Computed values

* nitrogen substituting for oxygen in amorphous InGaZnO$_{4}$, charge -1, as a nitride ion, with N bonded to Ga at 1.88 Å, Ga at 1.90 Å, Zn at 1.96 Å, In at 2.22 Å: r²SCAN (remark: a learned potential made the glass) highest local vibrational mode frequency of the defect (harmonic, frozen host) 782 cm⁻¹, Bader charge of that N -1.58 e